Crystal; Space group; Theory; Result
Nb1 Ru2; Fd3̄m; MACE-MPA-0 (machine-learned potential); "G_VRH 44.48 GPa; isotropic Young's modulus in the Voigt–Reuss–Hill (VRH) scheme 124.9 GPa; elastic modulus C11 256.5 GPa; elastic modulus C12 196.0 GPa; elastic modulus C44 57.58 GPa; Poisson's ratio νH in the Hill approximation 0.404"
Ga1 P1 Sc2; R3̄m; PET-MAD-S 1.6 (machine-learned potential); "G_VRH 38.40 GPa; isotropic Young's modulus in the Voigt–Reuss–Hill (VRH) scheme 96.84 GPa; elastic modulus C11 122.6 GPa; elastic modulus C12 30.81 GPa; elastic modulus C13 49.42 GPa; elastic modulus C33 103.2 GPa"
Gd1 O1 Se2 Te1; P4/nmm; SevenNet-l3i5 (machine-learned potential); "G_VRH 21.75 GPa; isotropic Young's modulus in the Voigt–Reuss–Hill (VRH) scheme 58.12 GPa; elastic modulus C11 108.8 GPa; elastic modulus C12 63.02 GPa; elastic modulus C13 31.95 GPa; elastic modulus C33 78.96 GPa"
Li1 Na1 S1; P4₂/mmc; PET-MAD-S 1.6 (machine-learned potential); "G_VRH 15.57 GPa; isotropic Young's modulus in the Voigt–Reuss–Hill (VRH) scheme 40.75 GPa; elastic modulus C11 64.66 GPa; elastic modulus C12 22.69 GPa; elastic modulus C13 19.27 GPa; elastic modulus C33 67.33 GPa"
Cu6 Ta1 Ti2; P6/mmm; EAM (force field); "G_VRH 46.72 GPa; isotropic Young's modulus in the Voigt–Reuss–Hill (VRH) scheme 124.1 GPa; elastic modulus C11 203.1 GPa; elastic modulus C12 88.10 GPa; elastic modulus C13 65.17 GPa; elastic modulus C33 237.4 GPa"
HfAuAl; P-6m2; PET-OMat-S (machine-learned potential); "G_VRH 65.24 GPa; isotropic Young's modulus in the Voigt–Reuss–Hill (VRH) scheme 167.2 GPa; total-energy difference E − E_F4̄3m -37.33 meV per atom; Poisson's ratio νH in the Hill approximation 0.281; longitudinal sound speed in the polycrystalline material 4.188 km/s; polycrystalline transverse sound velocity 2.310 km/s"
Yb2Ag3RuSi4; C222; PET-OMat-S (machine-learned potential); "G_VRH 56.41 GPa; isotropic Young's modulus in the Voigt–Reuss–Hill (VRH) scheme 145.9 GPa; maximum zone-centre phonon frequency ω_max of the modelled cell 495.9 cm⁻¹; mixing energy relative to YbRu₂Si₂ and YbAg₂Si₂ in the I4/mmm structure 35.57 meV per atom; Poisson's ratio νH in the Hill approximation 0.293; longitudinal sound speed in the polycrystalline material 4.804 km/s"
Al1 Ba1 Ga1 Se6 Si1; P1; PET-OMat-S (machine-learned potential); "G_VRH 13.13 GPa; isotropic Young's modulus in the Voigt–Reuss–Hill (VRH) scheme 32.89 GPa; maximum zone-centre phonon frequency ω_max of the modelled cell 421.1 cm⁻¹; Poisson's ratio νH in the Hill approximation 0.253; longitudinal sound speed in the polycrystalline material 3.010 km/s; polycrystalline transverse sound velocity 1.731 km/s"